DFT results

## YCrWO<sub>6</sub> in Pna2<sub>1</sub>, (001)-oriented surface, half a plane of YO<sub>2</sub> termination above O, from the bulk band edges
r²SCAN+U results
ionization potential (IP): 5.71 eV

## petedunnite (CaZnSi2O6) in C2/c, (110) surface, ending in O (out of SiO2) over SiO (out of SiO2) and O, from the bulk band edges
r2SCAN results
ionization potential (IP): 8.17 eV

## BaCuScS<sub>3</sub> in Cmcm, (130)-oriented surface, Cu termination above Ba, from the bulk band edges
HSE06 results
ionization potential (IP): 4.40 eV

## monoclinic GaAlO<sub>3</sub> in C2/m, (20-1)-oriented surface, half a plane of Al termination above 2 O, from the bulk band edges
HSE06 results
ionization potential (IP): 8.53 eV

## ZnHfN2 in P3m1, (11-20) surface, ending in ZnHfN2 over ZnHfN2, from the bulk band edges
HSE06 results
ionization potential (IP): 4.64 eV

## Pb2CdO2Cl2 in C2/m, (110) surface, ending in Cl over PbO, from the bulk band edges
r²SCAN+rVV10 results
ionization potential (IP): 6.55 eV

## Cu<sub>2</sub>InAlSe<sub>3</sub>S in P1, (010)-oriented surface, Se termination above In, from the bulk band edges
r2SCAN results
ionization potential (IP): 5.22 eV

## MgHg<sub>2</sub>Te<sub>3</sub> in Cmc2<sub>1</sub>, (010)-oriented surface, MgHg<sub>2</sub>Te<sub>3</sub> termination above MgHg<sub>2</sub>Te<sub>3</sub>, from the bulk band edges
r²SCAN+rVV10 results
ionization potential (IP): 5.42 eV

## K<sub>2</sub>CdCr<sub>2</sub>O<sub>8</sub>·2H<sub>2</sub>O in P-1, (001)-oriented surface, H termination above 2 O, from the bulk band edges
HSE06 results
ionization potential (IP): 8.11 eV

## Sr8Bi4OF2 in I4/mmm, (001) surface, ending in Sr over Bi, from the bulk band edges
HSE06 results
ionization potential (IP): 3.17 eV

## Ag<sub>5</sub>SiO<sub>4</sub> in Pnnm, (010)-oriented surface, O termination above 2 O, from the bulk band edges
HSE06 results
ionization potential (IP): 6.39 eV

## HfTi<sub>2</sub>Pt<sub>4</sub>Sb<sub>4</sub> in I-42m, (101)-oriented surface, Pt termination above Sb, from the bulk band edges
r2SCAN results
ionization potential (IP): 4.79 eV

## C<sub>4</sub>H<sub>6</sub>O<sub>7</sub>Sr in P2<sub>1</sub>, (10-1)-oriented surface, H (out of CH) termination above 2 O, H, H, O, C, C (out of CH) and H, from the bulk band edges
HSE06 results
ionization potential (IP): 8.15 eV

## Rb2CuBr2Cl2 in Cmce, (110) surface, ending in half a plane of Cl over half a plane of Br, half a plane of Rb, half a plane of Cu, half a plane of Rb, half a plane of Br, half a plane of Cl and Cl, from the bulk band edges
r²SCAN+rVV10 results
ionization potential (IP): 6.13 eV

## In<sub>2</sub>GeTe in I-42d, (001)-oriented surface, half a plane of In termination above GeTe, from the bulk band edges
r²SCAN+rVV10 results
ionization potential (IP): 4.59 eV

## Ba<sub>8</sub>In<sub>8</sub>O<sub>19</sub> in Cm, (010)-oriented surface, Ba termination above In<sub>2</sub>O<sub>4</sub>, from the bulk band edges
r2SCAN results
ionization potential (IP): 3.48 eV

## Fe<sub>2</sub>(SeO<sub>4</sub>)<sub>3</sub> in P2<sub>1</sub>/c, (010)-oriented surface, O (out of Se<sub>2</sub>O<sub>3</sub>) termination above 2 O, O, half a plane of Se, O, Se<sub>2</sub>O<sub>2</sub> (out of Se<sub>2</sub>O<sub>3</sub>), O, 2 O, 2 Fe, O, 2 O, O, 2 Fe, 2 O, O, Se<sub>2</sub>O<sub>3</sub>, O, 2 O, O and 2 Se, from the bulk band edges
r²SCAN+U results
ionization potential (IP): 10.07 eV

## RbBF<sub>4</sub> in Pnma, (210)-oriented surface, F termination above F and RbBF<sub>2</sub>, from the bulk band edges
r2SCAN results
ionization potential (IP): 9.53 eV

## KBi<sub>2</sub>CuS<sub>4</sub> in Cmc2<sub>1</sub>, (100)-oriented surface, KBi<sub>2</sub>CuS<sub>4</sub> termination above KBi<sub>2</sub>CuS<sub>4</sub>, from the bulk band edges
r2SCAN results
ionization potential (IP): 4.50 eV

## HfTi<sub>2</sub>Ni<sub>4</sub>Sb<sub>4</sub> in I-42m, (101)-oriented surface, half a plane of Sb termination above Ni, from the bulk band edges
HSE06 results
ionization potential (IP): 4.84 eV

## KOH·4H<sub>2</sub>O in P2<sub>1</sub>/c, (11-1)-oriented surface, half a plane of O<sub>2</sub>H<sub>2</sub> termination above 2 H, from the bulk band edges
HSE06 results
ionization potential (IP): 7.16 eV

## Na<sub>3</sub>OCl in Pm-3m, (100)-oriented surface, half a plane of NaCl termination above Na<sub>2</sub>O, from the bulk band edges
HSE06 results
ionization potential (IP): 4.45 eV

## Zn4OS3 in P-43m, (110) surface, ending in Zn over 2 S, from the bulk band edges
HSE06 results
ionization potential (IP): 7.06 eV

## BaO in P6<sub>3</sub>/mmc, (10-10)-oriented surface, BaO termination above BaO, from the bulk band edges
HSE06 results
ionization potential (IP): 3.65 eV
experiment: BaO (Fm-3m): ionisation energy = 5 eV (photoemission threshold)

## Si2SeS3 in Cm, (20-1) surface, ending in S over S and 2 Si, from the bulk band edges
HSE06 results
ionization potential (IP): 6.78 eV

## Ta2O5 in C2/m, (010) surface, ending in Ta2O5 over Ta2O5, from the bulk band edges
r2SCAN results
ionization potential (IP): 6.95 eV

## Sn<sub>3</sub>(PO<sub>4</sub>)F<sub>3</sub> in R3, (11-20)-oriented surface, F termination above Sn, from the bulk band edges
r2SCAN results
ionization potential (IP): 6.51 eV

## SrAs<sub>2</sub>O<sub>6</sub> in P-31m, (10-11)-oriented surface, 2 O termination above As, from the bulk band edges
r2SCAN results
ionization potential (IP): 7.96 eV

## Cd<sub>2</sub>ZnS<sub>3</sub> in Imm2, (132)-oriented surface, S termination above Cd<sub>2</sub>ZnS, from the bulk band edges
HSE06 results
ionization potential (IP): 6.57 eV

## BaTiO<sub>3</sub> in P6<sub>3</sub>/mmc, (10-10)-oriented surface, half a plane of Ba<sub>2</sub>O<sub>2</sub> termination above 2 O, from the bulk band edges
HSE06 results
ionization potential (IP): 5.05 eV

## Ba2GeP2 in P21/c, (010) surface, ending in Ge over 2 P, from the bulk band edges
r²SCAN+rVV10 results
ionization potential (IP): 3.75 eV

## Al(OH)<sub>2</sub>I·2H<sub>2</sub>O in C2/c, (010)-oriented surface, 2 H termination above 2 O, from the bulk band edges
HSE06 results
ionization potential (IP): 6.86 eV